Calculated properties

Q: What does r2SCAN give for monoclinic BaBr2·2H2O in C2/c, No. 15?
A: The electron polaron coupling constant α is 3.38, the electron polaron stabilization energy is 80 meV, the polaron-renormalized electron effective mass is 0.73 mₑ, the Frohlich coupling strength for holes is 8.42 and the mean polar LO phonon energy is 23 meV.

Q: What does r2SCAN give for CsPbF3 in R3c?
A: The electron polaron coupling constant α is 5.56, the Frohlich coupling strength for holes is 4.49, the E_bind of the hole polaron is 188 meV, the polaron effective mass mp* (holes) is 2.1 mₑ and the mean polar LO phonon energy is 39 meV.